| Compound | Symmetry | System | Method | Vacuum work function [eV] |
|---|---|---|---|---|
| Y3PdPt2In3 | P-62m | (11-20) surface, ending in 2 In over PdPt2 | r2SCAN | 3.98 |
| BaYCoMnO₅ | Pm | (010) surface plane, terminated by BaYO₂ over CoMnO₃ | r2SCAN | 1.65 |
| (100)-oriented A15 niobium-germanium surface | Pm$\bar{3}$n | top layer a half-occupied layer of Nb, then Nb$_{2}$Ge | r2SCAN | 3.75 |
| (103)-oriented Au$_{2}$NpSi$_{2}$ surface | I4/mmm | top layer Au, then Si | r2SCAN | 4.24 |
| (100)-oriented Ru$_{3}$W surface | Pm$\bar{3}$m | top layer WRu, then 2 Ru | r2SCAN | 4.93 |
| (111)-oriented ordered W$_{0.5}$Mo$_{0.5}$ surface | Fd$\bar{3}$m | top layer Mo, then W | r2SCAN | 4.11 |
| Sc3SnC | Pm-3m | (111) surface, ending in Sc3Sn over C | r2SCAN | 3.85 |
| (001)-oriented ordered W$_{0.25}$Mo$_{0.75}$ surface | Immm | top layer 2 Mo, then WMo | r2SCAN | 4.56 |
| NbP | P-6m2 | (10-11) surface, ending in Nb over P | r2SCAN | 3.59 |
| (0001)-oriented Fe$_{3}$UB$_{2}$ surface | P6/mmm | top layer 3 Fe, then UB$_{2}$ | r2SCAN | 4.58 |
| Ba2SmCu3O6 | P4/mmm | (100) surface, ending in Cu0.5O (out of Cu3O4) over Ba2SmO2 | r2SCAN | 3.79 |
| BaGa2H2 | P-3m1 | (01-11) surface, ending in H over Ga | r2SCAN | 3.39 |
| (001)-oriented SnAu$_{2}$Mg$_{3}$ surface | P4/mmm | top layer Mg, then Au, Mg and Au | r2SCAN | 3.20 |
| (101)-oriented AlNi$_{2}$Dy$_{2}$ surface | Immm | top layer Al, then Dy | r2SCAN | 3.78 |
| BaAgSn3 | I4mm | (101) surface, ending in half a plane of Ba over Sn and Ag | r2SCAN | 2.83 |
| (01$\bar{1}$2)-oriented ZnLa$_{3}$N surface | R$\bar{3}$c | top layer La, then N | r2SCAN+rVV10 | 2.81 |
| (100)-oriented Al$_{9}$Ir$_{3}$Ca$_{2}$ surface | Cmcm | top layer CaIrAl$_{2}$, then Al | r2SCAN | 3.82 |
| (100)-oriented NiLiH$_{3}$ surface | Pm$\bar{3}$m | top layer LiH, then NiH$_{2}$ | r2SCAN | 2.74 |
| Zr3CN2 | P-3m1 | (10-11) surface, ending in half a plane of N over Zr and N | r2SCAN | 3.08 |
| (100)-oriented Yb$_{2}$Ge surface | Pnma | top layer Yb, then Yb | r2SCAN | 3.10 |
| (012)-oriented ordered Hf$_{0.75}$Ti$_{0.25}$Si surface | Pm | top layer Si, then Si and HfTi | r2SCAN | 4.24 |
| Zr4ON | I41md | (110) surface, ending in half a plane of ON over 2 Zr | r2SCAN | 4.08 |
| (100)-oriented WNb$_{9}$O$_{25}$ surface | C2 | top layer O, then Nb, O (out of NbO), a half-occupied layer of O, Nb (out of NbO), O, O and O | r2SCAN+U | 3.70 |
| L10 FePt | P4/mmm | (100) surface, ending in half a plane of Fe over Pt | r2SCAN | 4.51 |